crystal  symmetry  case  theory  remark  result
4H-SiC  P63mc  F on C's site next to Ge on Si's site, in its lowest form at each charge  r2SCAN  not checked against measurements  lowest principal elastic dipole moment at charge 0 (positive sign: defect expands the lattice) -2.6 eV; second-largest principal component of the elastic dipole tensor for charge state 0 (positive if the defect expands the lattice) 15.9 eV; elastic dipole tensor, max. principal value (q = 0, > 0 for expansion) 23.8 eV
N2H4(ads) on Ru(10-15) precovered with cyclopentadienyl (Cp) groups at 1.8 per nm²  -  surface cell area 1.69 nm²  rev-vdW-DF2  -  shortest interfacial N–Ru bond, adsorbate N to surface Ru 2.20 Å; longest N-H bond length in the adsorbate 1.04 Å; intra-adsorbate N–N bond length 1.46 Å
rhodium monosilicide  Pnma  Mo diffusion via vacancies, replacing rhodium, paired with a rhodium vacancy, b the shortest and c the longest axis  r2SCAN  not checked against measurements; an upper bound; activation energies built on it missed their lab check  migration energy along [010] 2.85 eV; upper limit of the migration energy within the (001) plane 3.02 eV; upper limit on the migration energy for diffusion in all three dimensions 3.72 eV; energy of the highest solute–vacancy exchange transition state above the lowest-energy solute–vacancy pair 2.65 eV
amorphous gallium zinc oxide with an atomic Ga:Zn ratio of 5:1  -  Ga atom (with a share of the trapped electrons; neighbours O at 1.84, 1.86 and 1.89 Å; nearest metal Ga at 2.83 Å; 1.71 Å from the defect) at an O vacancy (charge 0; the missing O was bonded to 2 Ga and 1 Zn; nearest metals Zn at 1.6 Å, Ga at 1.7 Å, Ga at 1.7 Å, Ga at 3.2 Å and Ga at 3.7 Å)  HSE06 ΔSCF on r2SCAN geometries  not checked against measurements; a learned potential made the glass  EB(Ga 2p) − ⟨EB(Ga 2p, defect-free film)⟩ 0.02 eV
Hf(NEtMe)4 adsorbed on fluorinated bixbyite Y2O3(111), with 3.1 bridging F per nm²  -  molecular adsorption, coverage 0.52 nm⁻²  r2SCAN+rVV10  -  Bader charge on the adsorbate (net, positive for electron loss) -0.08 e; adsorption-induced vacuum level shift -0.12 eV
alpha-aluminium oxide  R-3c  Al-site Ga complexed with Al-site Mg, charge +2, spin 3/2, about C1 symmetry, nucleus: O with 3 Al at 1.90 to 1.99 Å, 2.69 Å from the atom with the most spin, the lower in isotropic coupling's size of 2 such  HSE06  -  ¹⁷O A-tensor eigenvalue of smallest magnitude 21.3 MHz; intermediate-magnitude principal value of the ¹⁷O hyperfine tensor 23.4 MHz; ¹⁷O HFC principal value Aii (greatest in magnitude) -99.0 MHz; core-polarization contribution to the ¹⁷O isotropic hyperfine coupling constant 34.9 MHz
CuCl(110)  -  reaction Cu(NMe3)* + NMe3(g) → Cu(NMe3)2* at a top Cu atom (originally bonded to 3 Cl), 1.60 nm² cell  rev-vdW-DF2//r2SCAN+rVV10  not checked against measurements; the whole slab distorted, so it may not be the real surface  reaction energy of the ligand uptake step -0.64 eV
gas-phase reaction CoCp(CO)2 + SiF(OSiH3)3 → CoF(CO)2 + Si(OSiH3)3(cyclo[CHCHCHCHCH])  -  second reactant: a molecular model of a fluoride; surface modeled: silica  transition-state theory with Eckart tunneling on ωB97M-V//ωB97X-D3(BJ)  not checked against measurements; another of the model's groups binds in the highest saddle, which may lie too low; needs a change of spin, so may be far slower; another path, which needs no crossing of spins, may set the rate  log10 of the triplet-channel high-pressure limiting rate coefficient in cm³ molecule⁻¹ s⁻¹ at 100 °C -36.9; log10 of the triplet-channel high-pressure limiting rate coefficient in cm³ molecule⁻¹ s⁻¹ at 200 °C -31.9; log10 of the triplet-channel high-pressure limiting rate coefficient in cm³ molecule⁻¹ s⁻¹ at 300 °C -29.1; log10 of the triplet-channel high-pressure limiting rate coefficient in cm³ molecule⁻¹ s⁻¹ at 400 °C -27.1
wurtzite AlN  P63mc  C on N's site next to C on N's site, charge -1, spin 1/2, about Cs symmetry, nucleus: C with 4 Al at 1.91 to 1.96 Å, part of the defect, 2.99 Å from the atom with the most spin  r2SCAN on HSE06 geometries  -  ∫(ρ↑ − ρ↓) dV over the atom's Voronoi cell 0.356 electrons
H-terminated Si(100)-(2×1) (one H per dimer atom)  -  N atom (in C4H12N2Sb; bonded to 2 C and Sb; one of 2 alike) of the adsorbed product of the step Si-H* + Sb(NMe2)3 → Si-Sb(NMe2)2* + HNMe2, surface coverage 0.85 nm⁻²  r2SCAN on r2SCAN+rVV10 geometries  the product may have lower forms; less sure, as electrons probably drifted into a level that the hole pulls down  QTAIM charge of N in the presence of the core hole, including the hole's charge -1.19 e; Bader electrons gained by the adsorbate upon core-hole creation (overestimates the charge transfer) 0.30
low-density a-InGaZnO4 (ρ = 5.24 g/cm³)  -  O atom (bonded to 1 In and 2 Ga; 3.53 Å from the defect) at an O vacancy with one H 3.9 Å away (charge -1; as H on metal; the missing O was bonded to 2 In and 1 Ga; the metals nearest to the vacant site are In at 1.6 Å, In at 2.0 Å, In at 2.9 Å, In at 3.5 Å and Ga at 3.5 Å)  HSE06 on r2SCAN geometries  such values missed their lab check; a learned potential made the glass; metals trap two of the electrons, and in HSE06 such forms are almost never as stable as charge +1; the sign means little, as η is near 1  C_Q(¹⁷O) 5.02 MHz
titanium mononitride  Fm-3m  (335) slab, unreconstructed stepped surface off Ti-terminated (111), next-to-lowest-energy edge termination in PBEsol with chemical potentials midway between the pure-element limits, lowest-CN atom Ti with 3 neighbours, 0.33 extra N atoms per step period beyond the bulk and terrace stoichiometry  RPBE on rescaled PBEsol geometries  not checked against measurements  surface formation energy (chemical potentials midway between the pure elements' limits) 2.81 J/m²